Simulation summary

Cd3 Se4 Te1 Zn2 (space group Imm2, #44) | r2SCAN+rVV10 | bulk modulus K: 55 GPa
In1 Ta8 Te1 (space group I4mm, #107) | r2SCAN+rVV10 | bulk modulus K: 127 GPa
Br2 C3 Sc1 Zr3 (space group P2/m, #10) | r²SCAN | bulk modulus K: 56 GPa
wurtzite-derived Mg₂SbN₃ | r²SCAN | bulk modulus K: 125 GPa
Ga2 Li2 Ni2 Si1 (space group R3̄m, #166) | PBEsol | bulk modulus K: 104 GPa
LaPdGa6 (space group P4/mmm) | r²SCAN | bulk modulus K: 87 GPa
Ni2 O7 V2 (space group P2₁/c, #14) | r2SCAN+U | bulk modulus K: 116 GPa
Ag1 La6 Sb5 (space group C2/m, #12) | r²SCAN | bulk modulus K: 52 GPa
Si1 Te2 (space group P2₁/c, #14) | r2SCAN+rVV10 | bulk modulus K: 13 GPa
C12 K1 Nb24 O8 (space group P3̄m1, #164) | r²SCAN | bulk modulus K: 99 GPa
As1 Si1 Ta1 (space group P4/nmm, #129) | r2SCAN+rVV10 | bulk modulus K: 174 GPa
Be1 Cd3 O4 (space group Pmn2₁, #31) | r²SCAN | bulk modulus K: 129 GPa